Computed values

Sc₂Ag₃Ga₂ (space group C2/m) | DFT-r2SCAN | density of states within about 0.4 eV of the Fermi level: 0.512 states/eV per atom
La₂Ni₃IrGe₄ (space group P4mm), neutral Ir_Ni defect (5-fold site), 30-atom host supercell | DFT-r2SCAN | density of states within about 0.4 eV of the Fermi level: 0.634 states/eV per atom
cobalt distannide (CoSn₂) (space group I4/mcm), Ru_Co defect, 1 out of 8 | OFR2 | density of states within about 0.4 eV of the Fermi level: 0.570 states/eV per atom
Ti₂CrCo (space group P4/mmm) | DFT-HSE06 | density of states within about 0.4 eV of the Fermi level: 0.632 states/eV per atom
Ag9ZnAl2 (space group P4/mmm) | DFT-PBEsol | density of states within about 0.4 eV of the Fermi level: 0.291 states/eV per atom
HgGeSe (space group P3m1) | DFT-PBEsol | density of states within about 0.4 eV of the Fermi level: 0.241 states/eV per atom
Ti₂HfSnS₈ (space group P1̄) | DFT (LDA) | density of states within about 0.4 eV of the Fermi level: 0.199 states/eV per atom
D019 Ni₃In, Pd_Ni defect, 1 out of 18 | HISS (remark: doubtful: the cells may differ in a second way, such as a distortion that only some of them made, so their differences needn't come from the stated change) | density of states within about 0.4 eV of the Fermi level: 0.224 states/eV per atom | spin polarisation near the Fermi level: 6.72 % | net spin moment of the cell: 14.15 μB | largest spin moment on one atom: 0.935 μB
TiAgAl₂ (space group I4̄m2), neutral Vac_Ti defect, 36-atom host supercell | DFT-HSE06 | density of states within about 0.4 eV of the Fermi level: 0.597 states/eV per atom
ZrRuCoGa (space group F4̄3m), Mn_Co defect, with 12.5% manganese | DFT-r2SCAN (remark: doubtful) | density of states within about 0.4 eV of the Fermi level: 0.265 states/eV per atom | spin polarisation near the Fermi level: 44.94 % | net spin moment of the cell: 4.09 μB | largest spin moment on one atom: 3.560 μB
Ca2Al3Si4 (space group P21), neutral Al vacancy (7-fold site), 36-atom cell | r²SCAN-L | density of states within about 0.4 eV of the Fermi level: 0.331 states/eV per atom
C54-titanium disilicide, Mo_Si defect, 1 out of 24 | HSE03 | density of states within about 0.4 eV of the Fermi level: 0.348 states/eV per atom
Fe6CoPt (space group Pmmm) | DFT-PBEsol | density of states within about 0.4 eV of the Fermi level: 0.788 states/eV per atom | spin polarisation near the Fermi level: -35.71 % | largest spin moment on one atom: 2.777 μB
indium bismuthide (InBi) (space group P4/nmm), Re_In defect, with 12.5% rhenium | DFT-PBEsol | density of states within about 0.4 eV of the Fermi level: 0.646 states/eV per atom
ordered Mg₀.₅Zn₁.₅LaAl₂ (space group P4̄m2), neutral Mg_Al defect (site 2 of 3), 30-atom host supercell | DFT-HSE06 | density of states within about 0.4 eV of the Fermi level: 0.282 states/eV per atom
TaW₃Se₇Te (space group P3m1), neutral Vac_W defect (site 3 of 3), 48-atom host supercell | r²SCAN+rVV10 | density of states within about 0.4 eV of the Fermi level: 0.429 states/eV per atom
TaNb14Ir (space group Cmmm) | DFT-PBEsol | density of states within about 0.4 eV of the Fermi level: 1.143 states/eV per atom
Si₃CGe₂ (space group Cm) | BEEF-vdW | density of states within about 0.4 eV of the Fermi level: 0.042 states/eV per atom
Pd₃Bi (space group Pmma), neutral Vac_Pd defect (site 3 of 4), 32-atom host supercell | DFT-r2SCAN | density of states within about 0.4 eV of the Fermi level: 0.500 states/eV per atom
NbW₅Mo₂ (space group I4/mmm), neutral Mo_Nb defect, 32-atom host supercell | SG4 | density of states within about 0.4 eV of the Fermi level: 0.468 states/eV per atom
Nb3WS8 (space group Cm), Sc substituting for Nb (site 3 of 3), 1 in 12 | r²SCAN+rVV10 (remark: doubtful: the cell isn't fully relaxed) | density of states within about 0.4 eV of the Fermi level: 0.456 states/eV per atom
In₅N₄P (space group Cm), O_N defect (site 4 of 4), 1 out of 12 | r²SCAN+SOC | density of states within about 0.4 eV of the Fermi level: 0.092 states/eV per atom
tetragonal perovskite SRO (space group I4/mcm), Al_Ru defect, with 12.5% aluminum | PBEsol+SOC | density of states within about 0.4 eV of the Fermi level: 0.493 states/eV per atom | net spin moment of the cell: 12.2 μB | largest spin moment on one atom: 1.262 μB | largest orbital moment on one atom, in size: 0.031 μB
Pd₅S₂ (space group P1̄), neutral Vac_Pd defect (4-fold site), 28-atom host supercell | MS-B86bl | density of states within about 0.4 eV of the Fermi level: 0.587 states/eV per atom
MgV₄O₁₀ (space group Amm2), Cr_V defect (8-fold site), with 25% chromium | DFT (LDA) | density of states within about 0.4 eV of the Fermi level: 0.271 states/eV per atom | spin polarisation near the Fermi level: 35.83 % | net spin moment of the cell: 2.233 μB | largest spin moment on one atom: 0.539 μB
La₄SbTe₇ (space group P4̄m2), P_Te defect (site 2 of 5), 1 out of 14 | r²SCAN+SOC | density of states within about 0.4 eV of the Fermi level: 0.188 states/eV per atom
infinite-layer CaCuO₂, S_O defect, 1 out of 16 | r²SCAN+D4 | density of states within about 0.4 eV of the Fermi level: 0.180 states/eV per atom
Au₂CuZn₄ (space group R3̄m) | DFT (LDA) (remark: doubtful) | density of states within about 0.4 eV of the Fermi level: 0.246 states/eV per atom
Zr₄CoNi₃ (space group Pmm2), W_Zr defect (next to 4 Co and 3 Ni), 1 out of 16 | DFT-r2SCAN | density of states within about 0.4 eV of the Fermi level: 0.671 states/eV per atom
Nb5B2P (space group Fmmm), C substituting for P, 1 in 4 | DFT-r2SCAN (remark: doubtful: the average over energy may be far from the value at the Fermi level itself, and can even change the other way) | density of states within about 0.4 eV of the Fermi level: 0.264 states/eV per atom
CaLa2CoBi (space group P2/m) | DFT-r2SCAN | density of states within about 0.4 eV of the Fermi level: 0.544 states/eV per atom
PdNi₂Si₄ (space group R3̄m) | HSE12 (remark: doubtful) | density of states within about 0.4 eV of the Fermi level: 0.190 states/eV per atom